r2SCAN meta-GGA run on ordered Hf0.5Zr1.5N (space group Amm2) finished: formation energy from the elements = -1.37 eV per atom
r²SCAN+U run on Sr6YMnB6O18 (space group P-1) finished: ρ_calc = 4.30 g/cm³, signed distance to the hull of all other phases (positive above) = -8 meV per atom
HSE06 hybrid DFT run on Nb5InCa10O24 (space group P-1) finished: ρ_calc = 4.47 g/cm³, signed distance to the hull of all other phases (positive above) = 3 meV per atom
HSE06 hybrid DFT run on inverse spinel Zn2SnO4 (space group Imma) finished: theoretical band gap = 2.81 eV
r2SCAN meta-GGA run on TaSc4N5 (space group Immm) finished: bulk modulus B0 = 242 GPa
r2SCAN meta-GGA run on BaTe2O6 (space group Cmcm) finished: atomic volume = 14.7 Å³/atom
r2SCAN meta-GGA run on OsBa3N3 (space group P6_3/m) finished: atomic volume = 23.2 Å³/atom
r2SCAN meta-GGA run on InCd2CuSe4 (space group I-42m) finished: κph,a (300 K, r2SCAN BTE) = 6.02 W/mK, κ_lat,b (300 K, BTE, r2SCAN) = 6.02 W/mK, r2SCAN BTE lattice thermal conductivity along c at 300 K = 5.92 W/mK, phonon MFP at 50% of cumulative κL at 300 K from the Boltzmann transport equation with r2SCAN = 179.3 nm, isotopically pure average lattice thermal conductivity at 300 K (r2SCAN, BTE) = 6.05 W/mK, Γ_4ph/Γ_total of heat-carrying phonons at 300 K (r2SCAN, BTE) = 24.5 %